Computed values

formula; space group; theory; longitudinal elastic constant supplied to AMSET [GPa]
Ca3 N1 P1; Pm3̄m; strained cells' stresses (r2SCAN+rVV10); 149
β-gallium sesquioxide; -; strained cells' stresses (r2SCAN); 288
Mg3 N1 Sb1; Pm3̄m; strained cells' stresses (r2SCAN+rVV10); 181
half-Heusler ThNiSn; -; strained cells' stresses (r2SCAN); 176